Calculated properties

Si hopping along Si⁰-Si²⁺-O at a Si(001)/SiO2 interface, model B (entry 46: Si-Si 2.34 Å, Si-O-Si 150°) at +1.4% strain by r2SCAN (VASP, relaxed, arrangements: 6, force limit: 0.015, mesh: 4) -> defect formation energy E_form, taking the atom in crystalline silicon as the reference 4.43 eV